With r²SCAN, we obtain for the (112) surface plane of Au₂Y (I4/mmm) a vacuum work function of 3.25 eV. Calculations on the (110) surface of TiReSi4 (P4/mmm) with r²SCAN yield a vacuum work function of 4.33 eV. With r²SCAN, we obtain for the (101) surface plane of NiZrGe (Pnma) (no spin) a vacuum work function of 3.51 eV. Calculations on the (201̄) surface plane of Ta₃TiSi₂ (P2₁/m) with r²SCAN yield a vacuum work function of 4.14 eV. Calculations on the (100) surface plane of Sn₂CoPr (P2₁/m) with r²SCAN yield a vacuum work function of 3.47 eV. Calculations on the (0001) surface plane of MoTiTe₂S₂ (R3̄m) with r2SCAN+rVV10 yield a vacuum work function of 4.89 eV. With r²SCAN, we obtain for the (0001) surface plane of Au₂Pt₆LuNaB₂ (P6/mmm) a vacuum work function of 4.09 eV. Calculations on the (0001) surface plane of Al₄Zn (R3̄m) (another cut) with r²SCAN yield a vacuum work function of 4.01 eV.